Calculated properties

| Formula | Space group | Case | Method | Remark | Result |
|---|---|---|---|---|---|
| HfZrSi₂O₈ | I4̄m2 | -1.5% isotropic strain within the (001) plane | MACE-MPA-0 (machine-learned potential) | - | energy difference ΔE with respect to the unstrained lattice 5.891 meV/atom; mean biaxial stress (tension positive) -5.849 GPa |
| Mo4FeCoB4 | P4/m | -1% biaxial strain in the (110) plane | MACE-MPA-0 (machine-learned potential) | - | energy difference ΔE with respect to the unstrained lattice 3.809 meV/atom; mean biaxial stress (tension positive) -6.034 GPa |
| PbCdSeTe | R3m | -1.5% biaxial strain in the (0001) plane | PET-MAD-S 1.6 (machine-learned potential) | - | energy difference ΔE with respect to the unstrained lattice 3.197 meV/atom; mean biaxial stress (tension positive) -1.178 GPa |
| ordered AlAs₀.₇₅Sb₀.₂₅ | Pmm2 | -0.8% isotropic strain within the (100) plane | GFN1-xTB (tight binding) | - | energy difference ΔE with respect to the unstrained lattice 1.040 meV/atom; mean biaxial stress (tension positive) -0.930 GPa |
| Ba₂ZrTiO₆ | P4mm | +2% [100] uniaxial strain, lateral dimensions fixed | PET-MAD-S 1.6 (machine-learned potential) | - | energy difference ΔE with respect to the unstrained lattice 4.879 meV/atom; applied uniaxial stress (σ > 0 for tension) 5.497 GPa |
| Ca₃AsSb | Pm3̄m | +2.4% uniaxial strain parallel to [110] | vdW-DF-C09 | - | energy difference ΔE with respect to the unstrained lattice 2.984 meV/atom; applied uniaxial stress (σ > 0 for tension) 1.252 GPa |
| cubic scandium(III) nitride | - | -2.25% isotropic strain within the (001) plane | PBE | - | energy difference ΔE with respect to the unstrained lattice 18.15 meV/atom; mean biaxial stress (tension positive) -11.54 GPa |
| InGa₂AlP₄ | Pm | +2% [001] uniaxial strain, lateral dimensions fixed | GFN1-xTB (tight binding) | - | energy difference ΔE with respect to the unstrained lattice 3.358 meV/atom; applied uniaxial stress (σ > 0 for tension) 2.335 GPa |
| manganese bismuthide | P6₃/mmc | (112̄0) plane strained biaxially by -2.25%, remaining dimensions unchanged | PBE | doubtful | energy difference ΔE with respect to the unstrained lattice 8.566 meV/atom; mean biaxial stress (tension positive) -2.856 GPa |
| Na₂In₂GeS₆ | Cc | +1.5% uniaxial strain parallel to [100] | PET-OMAD-S (machine-learned potential) | - | energy difference ΔE with respect to the unstrained lattice 0.213 meV/atom; applied uniaxial stress (σ > 0 for tension) 0.222 GPa |
| alpha-TiO | C2/m | +1% biaxial strain in the (001) plane | LDA | - | energy difference ΔE with respect to the unstrained lattice 2.946 meV/atom; mean biaxial stress (tension positive) 4.378 GPa |
| Sb₂Se₂Te | R3̄m | +2% isotropic strain within the (0001) plane | PET-OMat-S+D3(BJ) (machine-learned potential) | - | energy difference ΔE with respect to the unstrained lattice 4.226 meV/atom; mean biaxial stress (tension positive) 1.115 GPa |
| Hf₂RuNi | P4/mmm | +1% isotropic strain within the (001) plane | PBEsol | doubtful | energy difference ΔE with respect to the unstrained lattice 2.956 meV/atom |
| cubic BaTiO3 | Pm-3m | -1.5% uniaxial strain along [111] | PBEsol | - | energy difference ΔE with respect to the unstrained lattice 2.794 meV/atom; applied uniaxial stress (σ > 0 for tension) -4.782 GPa |
| ordered Ga₀.₈Al₀.₂As | Imm2 | +2.25% uniaxial strain parallel to [010] | SevenNet-0 (machine-learned potential) | - | energy difference ΔE with respect to the unstrained lattice 2.790 meV/atom; applied uniaxial stress (σ > 0 for tension) 1.658 GPa |
| BST 50/50 | Imm2 | -1.5% isotropic strain within the (001) plane | PBEsol | - | energy difference ΔE with respect to the unstrained lattice 6.711 meV/atom; mean biaxial stress (tension positive) -5.942 GPa |
| clinopyroxene CaFeSi₂O₆ | - | +1% isotropic strain within the (100) plane | PET-OMat-S (machine-learned potential) | - | energy difference ΔE with respect to the unstrained lattice 0.948 meV/atom; mean biaxial stress (tension positive) 1.238 GPa |
| SnGeSi2O8 | Pmmm | +3% biaxial strain in the (001) plane, other dimensions held | rigid-ion Morse (force field) | - | energy difference ΔE with respect to the unstrained lattice 35.41 meV/atom; mean biaxial stress (tension positive) 18.49 GPa |
| Ga2Al2P3As | Amm2 | +2.4% uniaxial strain along [010] | GFN1-xTB (tight binding) | - | energy difference ΔE with respect to the unstrained lattice 3.484 meV/atom; applied uniaxial stress (σ > 0 for tension) 2.123 GPa |
| ordered Ga₀.₅Al₀.₅P | P3m1 | +3% [0001] uniaxial strain, lateral dimensions fixed | LDA | - | energy difference ΔE with respect to the unstrained lattice 9.935 meV/atom; applied uniaxial stress (σ > 0 for tension) 5.327 GPa |
| In₃P₂As | C222 | +1.5% [010] uniaxial strain, lateral dimensions fixed | PBE | - | energy difference ΔE with respect to the unstrained lattice 1.504 meV/atom; applied uniaxial stress (σ > 0 for tension) 1.119 GPa |
| Pt₃PdGe₂Si₂ | Pm | +0.8% uniaxial strain parallel to [100] | PET-OMAD-S (machine-learned potential) | - | energy difference ΔE with respect to the unstrained lattice 0.364 meV/atom; applied uniaxial stress (σ > 0 for tension) 0.941 GPa |
| Ba2TiSnO6 | Fm-3m | -0.8% biaxial strain in the (001) plane | PBEsol | - | energy difference ΔE with respect to the unstrained lattice 1.978 meV/atom; mean biaxial stress (tension positive) -2.749 GPa |
| high quartz (silicon(IV) oxide) | - | +2% isotropic strain within the (0001) plane | BKS (force field) | - | energy difference ΔE with respect to the unstrained lattice 5.303 meV/atom; mean biaxial stress (tension positive) 3.078 GPa |
| Ge5SiN8 | I-4 | -2.4% biaxial strain in the (001) plane | PBEsol | - | energy difference ΔE with respect to the unstrained lattice 10.05 meV/atom; mean biaxial stress (tension positive) -5.909 GPa |
| La₂ScAlO₆ | R3̄ | -0.8% isotropic strain within the (0001) plane | SevenNet-0 (machine-learned potential) | - | energy difference ΔE with respect to the unstrained lattice 1.630 meV/atom; mean biaxial stress (tension positive) -2.658 GPa |
| HfTiO4 | P21212 | -1% biaxial strain in the (001) plane | PET-OMat-S (machine-learned potential) | - | energy difference ΔE with respect to the unstrained lattice 2.341 meV/atom; mean biaxial stress (tension positive) -3.305 GPa |
| BaZnAsF | P4/nmm | -2.4% uniaxial strain parallel to [100] | r2SCAN | - | energy difference ΔE with respect to the unstrained lattice 3.797 meV/atom; applied uniaxial stress (σ > 0 for tension) -2.404 GPa |
| WC-type NbN | P-6m2 | +1.5% biaxial strain in the (11-20) plane, other dimensions held | SevenNet-l3i5 (machine-learned potential) | - | energy difference ΔE with respect to the unstrained lattice 12.95 meV/atom; mean biaxial stress (tension positive) 12.06 GPa |
| zinc-blende carborundum | - | +0.5% isotropic strain within the (111) plane | LDA | - | energy difference ΔE with respect to the unstrained lattice 0.929 meV/atom; mean biaxial stress (tension positive) 3.006 GPa |
| Ru₄IrCu₃Al₆ | Amm2 | shear strain of +4.5% between the [001] and [010] directions | PET-MAD-S 1.6 (machine-learned potential) | - | energy difference ΔE with respect to the unstrained lattice 4.504 meV/atom; τ_shear 2.409 GPa |
| niobyl phosphate | P4/nmm | shear strain of +4.5% between the [001] and [100] directions | PET-OMAD-S (machine-learned potential) | - | energy difference ΔE with respect to the unstrained lattice 2.959 meV/atom; τ_shear 1.738 GPa |